Computed values

Task: estimate the r2SCAN on r2SCAN+rVV10 geometries result for a C atom (in C5H7O2; bonded to 3 H and C; C-C 1.48 Å) of reacted acetylacetone (enol) (split into C5H7O2 (on Si) and H (on O)) on dried amorphous SiO2 substrate with exposed, strained silicon sites and 1.4 × 10¹⁴ free OH groups per cm² (0.69 nm⁻² coverage) (remark: one small patch, and a learned potential made the glass; the surface is metastable, as it has a lower form; other products may be lower).
Answer: ground-state partial charge on C from Bader analysis 0.04 e, net Bader charge of the core-ionized carbon atom, core-hole charge included -1.12 e and adsorbate's uptake of Bader electrons in response to core ionisation (overstates the charge transfer) 0.09